NbNi2 (Fd-3m) by LDA (remark: doubtful: it includes the strain energy of another functional's geometry) => formation energy -0.20 eV per atom